Calculated properties

Q: What does optB88-vdW give for ordered SnS₁.₅Te₀.₂₅Se₀.₂₅ (space group P1) (remark: doubtful: it includes the strain energy of another functional's geometry)?
A: The excess enthalpy over a mechanical mixture of P1̄ Sn₂S₃Se and P1̄ Sn₂S₃Te is 9.838 meV atom⁻¹.